DFT results

* rhombohedral Al3 In2 P2 Sb3 (#160), under 1 GPa: CAM-B3LYP calculated smallest direct gap 2.970 eV
* monoclinic Ba3 Ca2 S6 Sn1 (#5), constrained to the Ba3Pb2SnS6 lattice: DD-r2SCANH calculated smallest direct gap 3.575 eV
* rhombohedral S2 Se4 Zr3 (#146), -2% strain applied along the [0001] axis: vdW-DF-C09 calculated smallest direct gap 1.030 eV
* rhombohedral F6 Li1 Na1 Sn2 (#146): MS0 calculated smallest direct gap 4.189 eV
* rhombohedral Ba1 Ca1 S2 (#166): HSE06 calculated smallest direct gap 3.554 eV
* Mg3CdZn2O6 (P3m1): TPSSh calculated smallest direct gap 1.415 eV
* orthorhombic B2 C2 Mg1 (#58), under 15 GPa: PBEsol calculated smallest direct gap 1.693 eV
* SrCaSb (I4/mmm), at 4 GPa: HSE06 calculated smallest direct gap 0.558 eV
* tetragonal Ge1 La2 Mo1 O8 (#82): HSE03+SOC calculated smallest direct gap 3.943 eV
* rhombohedral La2 O6 Pt1 Zn1 (#148): optB86b-vdW calculated smallest direct gap 1.842 eV
* monoclinic Al4 S3 Se3 (#8): HSE06+D3(BJ) calculated smallest direct gap 2.335 eV
* orthorhombic Si1 Te1 (#36), (010)-plane biaxial strain: -3%, cell clamped out of plane: HSE06+D3(BJ) calculated smallest direct gap 1.111 eV, energy relative to the unstrained cell 19.83 meV/atom, mean in-plane stress, positive in tension -4.217 GPa